Calculated properties

ωB97X-D3(BJ) run on gaseous Pt(OH)(hfac)⁺, doublet, cation of: (hexafluoroacetylacetonato)(hydroxo)platinum finished: center-to-ligand d_min(Pt–O) = 1.845 Å, maximum centre-to-ligand Pt–O distance = 1.943 Å, smallest O–Pt–O valence angle = 94 deg, max. bond angle O-Pt-O = 171 deg